Q: What does DFT-PBEsol give for half-Heusler ScNiSb (space group F-43m, cubic)?
A: The bulk elastic modulus is 115 GPa.

Task: estimate the DFT-PBEsol result for rubidium vanadium oxide (Rb3VO8) (space group I-42m, tetragonal).
Answer: bulk elastic modulus 34 GPa

Task: estimate the DFT-r2SCAN result for B2 CoGa.
Answer: bulk elastic modulus 203 GPa

Q: What does DFT-PBEsol give for PdMg (space group P4/mmm)?
A: The bulk elastic modulus is 107 GPa.